Calculated properties

glassy InGaZnO4, O atom (bonded to 1 In, 1 Ga and 1 Zn; 3.72 Å from the defect) at an O vacancy (charge 0; the missing O was bonded to 1 In, 1 Ga and 1 Zn; nearest metals Zn at 1.6 Å, Ga at 1.9 Å, In at 1.9 Å, Ga at 2.6 Å and Ga at 3.0 Å)
functional: HSE06 on r2SCAN geometries
remark: such values missed their lab check; a learned potential made the glass
quadrupole coupling C_Q of ¹⁷O: 4.45 MHz